formula, symmetry, system, theory, remark, result
intrinsic stacking fault (ISF) on (111) in random fcc Cu0.917Pt0.083, -, without segregation, DFT (r2SCAN), rough, excess volume of the fault per unit area 0.02 angstrom
the gas-phase reaction Sc(SiH3)3 → Sc(SiH3)2 + SiH3, -, -, a collision-limit estimate on PBE0-D3(BJ), not checked against measurements, log10 of the upper-bound first-order rate constant (s⁻¹) in the high-pressure limit at 200 °C -6.2; log10 of the upper-bound first-order rate constant (s⁻¹) in the high-pressure limit at 300 °C -2.2; log10 of the upper-bound first-order rate constant (s⁻¹) in the high-pressure limit at 400 °C 0.6
gas-phase dissociative ionization e⁻ + SiMe(SiH3) → SiMe⁺ + SiH3 + 2 e⁻, -, -, PBE0-D3(BJ)//ωB97X-D3(BJ), not checked against measurements, thermochemical onset at 0 K 9.62 eV
gas-phase dissociation Sn(nBu)Cl2⁺ → SnCl2⁺ + nBu, -, -, ωB97M-V//ωB97X-D3(BJ), not checked against measurements, energy change on dissociation at 0 K 3.58 eV
CoAl(110)/3C-SiC(111) CSL heterointerface (Si-terminated SiC) with interstitial H, -, "one solute atom per 0.90 nm², matched at 8:11 surface cells, rotated by 12.4°, SiC strained by 3.1% and -3.3%", DFT (r2SCAN), "not checked against measurements; an idealized interface, with no sites tried inside the SiC; the host has moments that may be an artifact; may not be fully relaxed; the interface was relaxed in a higher electronic state; includes a transfer of charge that parted faces wouldn't have", energy to move a solute from an interstitial site in bulk CoAl to the SiC fracture surface (negative if bound) -2.46 eV
sapphire (Al2O3), -, "C on the O site next to N on the O site, charge +1, spin 1, about C1 symmetry", PBEsol on HSE06 geometries, such values missed their lab check; the ground state is unsure; not corrected for spin contamination; values under 150 MHz may be the supercell's, D_SS 11592 MHz; absolute value of the rhombic ZFS parameter E (spin-spin part) 77 MHz
"titanium-doped HfO2 in the polar Pca2_1 phase, Ti on 6.25% of cation sites", -, "(111) film at -3% biaxial strain, one quasi-random Hf30Ti2O64 cell", DFT (PBEsol), not checked against measurements, a-axis lattice constant 5.148 angstrom; lattice parameter b 4.946 angstrom; unit-cell edge c 4.978 angstrom
Al, Fm-3m, "cleavage through a sheet of Ir on Al sites in the (111) plane, 3.63 Ir per nm² or 1 per 4 primitive cells of the plane, neutral cell, cut between atomic planes 2.30 Å apart", DFT (r2SCAN), this method missed its lab check, "change in relaxed work of separation per Ir atom (bulk-to-surface segregation energy, negative if embrittling) 0.22 eV; relative change in relaxed work of separation with respect to the pure crystal 6.8 %"
amorphous In-Ga-Zn oxide (In:Ga:Zn = 2:1:1), -, "In atom (neighbours O at 2.02, 2.13, 2.16, 2.18 and 2.20 Å; H at 2.09 Å; nearest metal Zn at 2.88 Å; 2.09 Å from the defect) at an O vacancy holding two H (charge +1; as two H on metals; the missing O was bonded to 1 In, 1 Ga and 1 Zn; nearest metals Zn at 1.7 Å, Ga at 2.0 Å, In at 2.3 Å, Ga at 2.8 Å and Zn at 3.6 Å)", LAK on r2SCAN geometries, a learned potential made the glass; the structure isn't a minimum in HSE06; the isotropic part lacks core polarization; this form is never the stable one in HSE06, isotropic part of the ¹¹⁵In hyperfine tensor -40.4 MHz; ¹¹⁵In hyperfine interaction along the principal axis of weakest coupling -24.5 MHz; ¹¹⁵In hyperfine coupling tensor principal component (intermediate in magnitude) -46.7 MHz; largest-magnitude eigenvalue of the In-115 hyperfine matrix -50.0 MHz
the aqueous cleavage of the Si-C bond of Si(CH2SiH3)2(OH)-CH2SiH3 (a cluster model of SiC or SiCO) by acid hydrolysis with H3O⁺, -, "3 further explicit waters, etchant at 1 mol/L, dissociative path", ωB97M-V/SMD//B3LYP-D4, "this method missed its lab check; probably too high, as the hydronium must stay beside the bond", ΔE_elec of the reactant complex vs. separated reactants -39.7 kJ mol⁻¹; electronic energy of the first transition state relative to the separated reactants (H transfer) 94.4 kJ/mol; electronic energy of the first intermediate relative to the separated reactants (with the bond whole) 71.2 kJ/mol; electronic energy ΔE_el of the second TS (H transfer with rupture of the Si–C bond) referenced to the infinitely separated reactants 80.7 kJ mol⁻¹; electronic energy of the second intermediate relative to the separated reactants (with the bond broken and nothing in its place) 64.5 kJ/mol; ΔE_el of the H-transfer transition state TS3 vs. separated reactants 64.1 kJ mol⁻¹
gaseous ZnCl(acac), -, name: (acetylacetonato)chlorozinc, ωB97X-D3(BJ), -, interatomic distance d(Zn-Cl) 2.121 angstrom; central atom–ligand distance d(Zn–O) 1.924 angstrom; angle subtended at Zn by Cl and O 132 °; angle between two Zn–O bonds 97 °
otherwise H-covered Si(111), -, "band of the Si-Si stretch of SiH bonded to two Cl and Si (mixed with the motion of the slab's own bonds; symmetric Si-Cl stretch of Cl bonded to Si; one mode per cell) at the reacting site after the step SiH2Cl2(g) → SiHCl2* + H* (at two neighbouring top atoms (bare Si and bare Si)), 1.2 nm² cell", rev-vdW-DF2, "the product may have lower forms; less sure, as it couples to atoms that were held", harmonic wavenumber 416 cm⁻¹
"SiOCH model surface of methylated a-SiO2 (2.8 Si-CH3/nm², 1.4 OH/nm²)", -, "reaction [C2H3O2]* + RuCpEt(CO)2 → [C2H3O2]Ru(C5H5)Et(CO)* + CO (RuCpEt(CO)2 = dicarbonyl(cyclopentadienyl)(ethyl)ruthenium) at a full inhibitor layer of acetic acid (bound by AcOH + OH* → C2H3O2* + H2O; 0.7 per nm²), 1.45 nm² cell, gas at 10 Pa", transition-state theory on optB88-vdW//r2SCAN+rVV10, not checked against measurements; an unconfirmed saddle; one patch of a glass that a learned potential made; the slab may have a lower form; with estimated vibrations, "common logarithm of the forward reaction rate coefficient (per second, from the adsorbed state) at 250 °C -10.2"
AlN, "P63mc, hexagonal", "ordered alloy with scandium at a site fraction x = 1/8 on the aluminum sublattice, wurtzite structure, neutral Al7ScN8 cell of symmetry P3m1, in tension along [0001], other stresses relaxed", DFT (r2SCAN), -, interatomic distance of the most elongated Al-N neighbor pair at 0% strain in tension 1.920 angstrom; interatomic distance of the most elongated Al-N neighbor pair at 1% strain in tension 1.930 angstrom; interatomic distance of the most elongated Al-N neighbor pair at 2.5% strain in tension 1.947 angstrom; interatomic distance of the most elongated Al-N neighbor pair at 5% strain in tension 1.982 angstrom; interatomic distance of the most elongated Al-N neighbor pair at 7.5% strain in tension 2.026 angstrom; interatomic distance of the most elongated Al-N neighbor pair at 10% strain in tension 2.083 angstrom
elementary step CH3CH2C* + * → CH3CHC* + H* on RuAl(100) with Al termination, -, -, rev-vdW-DF2, this method missed its lab check, "E_TS − E_IS, with the adsorbed reactant as initial state 0.58 eV"
TiSi2, "Fddd, orthorhombic", phosphorus trapped by the titanium vacancy, DFT (r2SCAN), "not checked against measurements; a lower, broken-up form of the interstitial isn't counted", log10 of the vacancy concentration per host atom required to trap 50% of the P at 100 °C -29.1; log10 of the vacancy concentration per host atom required to trap 50% of the P at 400 °C -16.2; log10 of the vacancy concentration per host atom required to trap 50% of the P at 800 °C -10.2
the product complex of the gas-phase reaction Zr(N(CH3)2)4 + SiH3OH → Zr(N(CH3)2)3(OSiH3) + HN(CH3)2, -, "singlet; second reactant: a molecular model of a lone silanol, in its smallest model; surface modeled: silica", r2SCAN-D4//ωB97X-D3(BJ), not checked against measurements, enthalpy relative to the separated reactants at 298 K -151.9 kJ mol⁻¹
BAs, "F-43m, cubic", "anti-phase boundary on the (110) plane, after sliding sideways from the ideal structure, under 2% tensile biaxial strain in the plane, repeated every 30 Å", HSE06 on r2SCAN geometries, not checked against measurements, "computed narrowing of the energy gap E_g 0.304 eV; ΔE_v relative to the perfect crystal 0.021 eV; conduction-band-edge shift with respect to the defect-free crystal, ΔE_CBM -0.284 eV; computed band gap of the perfect crystal 1.686 eV"
interstitial F in a stack of amorphous SiO2 between Ru(0001) electrodes with 1.1 more O per nm², -, "1.7 Å from the electrode's outer plane at interface 1, 10.5×10¹³ per cm²", DFT (PBEsol), one site in one model; only its sign was checked against measurements, ΔSBH for electrons (positive = increase in effective work function) 0.08 eV
a 5-layer stack of WS2 in AbA BcB CaC BcB AbA stacking, -, "sites lettered from the bottom, anions in capitals", DFT-LDA, not checked against measurements, interlayer spacing between layers 1 and 2 from the bottom (nearest atomic planes) 2.937 angstrom; interlayer spacing between layers 2 and 3 from the bottom (nearest atomic planes) 2.942 angstrom; interlayer spacing between layers 3 and 4 from the bottom (nearest atomic planes) 2.942 angstrom; interlayer spacing between layers 4 and 5 from the bottom (nearest atomic planes) 2.937 angstrom
the gas-phase dissociative ionization e⁻ + Ca(allyl) → Ca + allyl⁺ + 2 e⁻, -, -, r2SCAN-D4//ωB97X-D3(BJ), not checked against measurements, thermochemical onset at 0 K 10.12 eV
W(110) with 1/4 ML of substitutional Ti in the topmost layer, -, -, DFT (PBEsol), the added element's arrangement is assumed, workfunction 4.78 eV
bulk LiF, Fm-3m, etch reaction LiF(s) + Hacac(g) → Li(acac)(g) + HF(g), RPBE//r2SCAN+rVV10, only r2SCAN+rVV10 has a lab check's verdict, overall ΔE per removed atom 1.68 eV
"aqueous conversion of [Co(SO4)2(H2O)4]²⁻ (octahedral, quartet, ligand bound by 2 sulfuryl O) to [Co(SO4)2(H2O)3]²⁻ (square pyramidal, quartet, ligand bound by 2 sulfuryl O)", -, "balanced by liquid water; ligand, in any protonation state: sulfate", r2SCAN-D4/SMD//B3LYP-D4 with no outer waters, not checked against measurements, Gibbs energy change under standard-state conditions at 25 °C 18.8 kJ mol⁻¹